Computed values

formula, system, functional, remark, result
clean (-111)-oriented monoclinic HfO2 surface, "O atom (bonded to C, and to Hf of the surface; O-C 1.17 Å, O-surface Hf 2.45 Å; one of 2 alike) of intact adsorbed dicobalt hexacarbonyl tert-butylacetylene, adsorbed at an areal density of 0.76/nm²", PBEsol ΔSCF on r2SCAN+rVV10 geometries, "its lab check passed, but had no case like this; at best metastable, as a reacted form is lower; less sure, as electrons probably drifted into a level that the hole pulls down", "O 1s binding energy (referenced to the vacuum level of the adsorbate-free surface, calibrated to one measured line) 538.52 eV; O 1s BE shift from the substrate signal 2.87 eV"
bare α-Al2O3(1-102), "surface O atom (bonded to H and 3 Al; donating an H bond to O; 0.1 Å above the adsorbate-free surface's top heavy atom) beside reacted acetylacetone (enol) (split into C5H7O2 (on Al) and H (on O)), coverage 0.82 per nm²", HSE06 ΔSCF on r2SCAN+rVV10 geometries, other products may be lower, "O 1s binding energy (referenced to the vacuum level of the adsorbate-free surface, calibrated to one measured line) 537.91 eV; O 1s BE shift from the substrate signal 2.01 eV"
pristine bixbyite-type In2O3(111), "surface O atom (bonded to 3 In, and to Si of the adsorbate; 0.2 Å above the adsorbate-free surface's top heavy atom) beside reacted SiH2I2 (split into H2ISi (on O) and I (on In)), adsorbed at an areal density of 0.56/nm²", PBEsol ΔSCF on r2SCAN+rVV10 geometries, "its lab check passed, but had no case like this; other products may be lower", "O 1s binding energy (referenced to the vacuum level of the adsorbate-free surface, calibrated to one measured line) 536.75 eV; O 1s BE shift from the substrate signal 1.64 eV"
α-cristobalite SiO2(101) with 4.9 single silanols per nm², "surface O atom (bonded to H and Si, and to Ga of the adsorbate; donating an H bond to O; 0.1 Å below the adsorbate-free surface's top heavy atom) beside the adsorbed product of the step O-GaEt2* + NH3 → O-GaEt(NH2)* + C2H6 (earlier: GaEt3 binds at O-H and loses Et as C2H6), coverage 0.61 per nm²", r2SCAN ΔSCF on r2SCAN+rVV10 geometries, "its lab check passed, but had no case like this; the product may have lower forms", "O 1s binding energy (referenced to the vacuum level of the adsorbate-free surface, calibrated to one measured line) 539.31 eV; O 1s BE shift from the substrate signal 1.34 eV; initial-state term of ΔE_B(O 1s) relative to the substrate line 1.27 eV; ΔBE_final(O 1s) vs. substrate peak 0.07 eV"
amorphous Al2O3 between Pt(111) electrodes, O atom (bonded to 3 Al at 1.81 to 1.84 Å; 4.4 Å into the amorphous Al2O3 from the electrode's outer plane) in a stack, r2SCAN ΔSCF, atoms' shifts narrowly missed their lab check; one small model of the interface; the oxide's binding energies are probably too high, "O 1s XPS peak position in binding energy (E_F = 0, calibrated to one measured peak) 531.01 eV"
hydroxylated wurtzite ZnO(0001) (5.6 bridging OH/nm²), "surface O atom (bonded to H and 2 Zn; accepting an H bond from O; 0.2 Å above the adsorbate-free surface's top heavy atom) beside the adsorbed product of the step O-InEt2* + H2O → O-InEt(OH)* + C2H6 (earlier: InEt3 binds at O-H and loses Et as C2H6), adsorbed at an areal density of 0.92/nm²", HSE06 ΔSCF on r2SCAN+rVV10 geometries, "its lab check passed, but had no case like this; the slab has an unscreened polarization field; the slab's own field lowers the top's lines by roughly 0.2 eV against the substrate's; the product may have lower forms", "O 1s binding energy (referenced to the vacuum level of the adsorbate-free surface, calibrated to one measured line) 534.48 eV; O 1s BE shift from the substrate signal 1.36 eV"
"fluorinated anatase TiO2(101), with 5.2 terminal F and 5.2 bridging F per nm²", "O atom (in Cl2MoO2; bonded to Mo) of reacted MoO2Cl2 (turned into Cl2FMoO2 (with F from the slab, on F and Ti)), adsorbed at an areal density of 0.86/nm²", PBEsol ΔSCF on r2SCAN+rVV10 geometries, "its lab check passed, but had no case like this; other products may be lower", "O 1s binding energy (referenced to the vacuum level of the adsorbate-free surface, calibrated to one measured line) 538.48 eV; O 1s BE shift from the substrate signal 1.22 eV"
hydroxylated m-ZrO2(-111) slab with 4.5 bridge-bonded OH per nm² of surface, "surface O atom (bonded to H and Zr; 0.4 Å above the adsorbate-free surface's top heavy atom) beside intact adsorbed SiMe3(OMe), adsorbed at an areal density of 0.75/nm²", r2SCAN ΔSCF on r2SCAN+rVV10 geometries, "its lab check passed, but had no case like this; a bond of the surface opens", "O 1s binding energy (referenced to the vacuum level of the adsorbate-free surface, calibrated to one measured line) 535.34 eV; O 1s BE shift from the substrate signal 0.68 eV; initial-state term of ΔE_B(O 1s) relative to the substrate line -0.35 eV; ΔBE_final(O 1s) vs. substrate peak 1.03 eV"
hydroxylated (0001) surface of hexagonal La2O3 with 10.0 OH groups per nm², "surface O atom (bonded to 2 H and 2 La; donating an H bond to O; 0.2 Å above the adsorbate-free surface's top heavy atom) beside reacted B2H6 (rearranged), adsorbed at an areal density of 0.83/nm²", PBEsol ΔSCF on r2SCAN+rVV10 geometries, "its lab check passed, but had no case like this; one of several forms of this termination; the surface is metastable, as it has a lower form; other products may be lower; a little less sure, as it converged slowly", "O 1s binding energy (referenced to the vacuum level of the adsorbate-free surface, calibrated to one measured line) 536.28 eV"
bare (0001)-oriented ruthenium surface, "O atom (bonded to H and P; one of 2 alike) of intact adsorbed BuPO3H2, adsorbed at an areal density of 0.63/nm²", r2SCAN ΔSCF on r2SCAN+rVV10 geometries, "its lab check passed, but had no case like this", "O 1s core-level binding energy (CLBE, Fermi-level reference, aligned to one measured peak) 532.98 eV"
bare Si0.5Ge0.5(100) slab with surface dimers buckled in a p(2 × 2) pattern, "O atom (bonded to Mo, and to Si of the surface) of intact adsorbed MoO2Cl2, adsorbed at an areal density of 0.82/nm²", HSE06 ΔSCF on r2SCAN+rVV10 geometries, "its lab check passed, but had no case like this; one random arrangement of the alloy; at best metastable, as a reacted form is lower; less sure, as electrons probably drifted into a level that the hole pulls down", "O 1s binding energy (referenced to the vacuum level of the adsorbate-free surface, calibrated to one measured line) 536.01 eV"
"Si(100)-(2×1), with one OH and one H on each dimer, and every OH on the same side of the row", "O atom (in a molecule with no bond to the surface; bonded to C and Si; accepting 2 H bonds from O) of intact adsorbed SiMe3(OMe), coverage 0.85 per nm²", PBEsol ΔSCF on r2SCAN+rVV10 geometries, "its lab check passed, but had no case like this; the surface is metastable, as it has a lower form", "O 1s binding energy (referenced to the vacuum level of the adsorbate-free surface, calibrated to one measured line) 537.79 eV"
bare (110)-oriented molybdenum surface, "O atom (bonded to H and Si, and to Mo of the surface) of intact adsorbed SiMe3(OH), adsorbed at an areal density of 0.89/nm²", PBEsol ΔSCF on r2SCAN+rVV10 geometries, "its lab check passed, but had no case like this", "O 1s core-level binding energy (CLBE, Fermi-level reference, aligned to one measured peak) 532.74 eV"
Ir(111) slab with a p(2×2) array of O adatoms in threefold fcc positions (¼ monolayer), "O atom (bonded to Mo, and to Ir of the surface) of intact adsorbed MoOCl4, adsorbed at an areal density of 0.98/nm²", RPBE ΔSCF on r2SCAN+rVV10 geometries, "its lab check passed, but had no case like this; at best metastable, as a reacted form is lower", "O 1s core-level binding energy (CLBE, Fermi-level reference, aligned to one measured peak) 530.30 eV"
amorphous InGaZnO4 with 6.9 OH per nm², "surface O atom (bonded to Ga and In; accepting an H bond from N; 0.4 Å below the adsorbate-free surface's top heavy atom) beside reacted SiH2(NEt2)2 (turned into C8H23N2Si (with H from the slab, on Ga and O)), coverage 0.43 per nm²", PBEsol ΔSCF on r2SCAN+rVV10 geometries, "its lab check passed, but had no case like this; one small patch, and a learned potential made the glass; the surface is metastable, as it has a lower form; other products may be lower", "O 1s binding energy (referenced to the vacuum level of the adsorbate-free surface, calibrated to one measured line) 534.29 eV; O 1s BE shift from the substrate signal -0.35 eV"
bare β-Ga2O3(010), "O atom (bonded to H and C, and to Ga of the surface; donating an H bond to O) of intact adsorbed hexafluoroacetylacetone (enol), coverage 0.73 per nm²", r2SCAN ΔSCF on r2SCAN+rVV10 geometries, "its lab check passed, but had no case like this; the surface is metastable, as it has a lower form; at best metastable, as a reacted form is lower; a bond of the surface opens", "O 1s binding energy (referenced to the vacuum level of the adsorbate-free surface, calibrated to one measured line) 539.51 eV; O 1s BE shift from the substrate signal 3.17 eV; initial-state term of ΔE_B(O 1s) relative to the substrate line 2.30 eV; ΔBE_final(O 1s) vs. substrate peak 0.87 eV"
clean Ge(100)-p(2×2) with buckled dimers, "O atom (bonded to C; O-C 1.14 Å; one of 5 alike) of intact adsorbed dicobalt hexacarbonyl tert-butylacetylene, adsorbed at an areal density of 0.78/nm²", r2SCAN ΔSCF on r2SCAN+rVV10 geometries, "its lab check passed, but had no case like this; partly dissociated, with a bond stretched by over 18%; less sure, as electrons probably drifted into a level that the hole pulls down", "O 1s binding energy (referenced to the vacuum level of the adsorbate-free surface, calibrated to one measured line) 538.26 eV"